At the r²SCAN level, NaRhF4 (P21/c) shows an effective mass of electrons along the crystallographic b axis of 2.6 m_e and a c-axis electron effective mass of 2.9 m_e.